rev-vdW-DF2 gives Al(CH₃)F₂ on Al/Ru-terminated RuAl(110) a longest Al-F bond length within the adsorbate of 1.81 Å.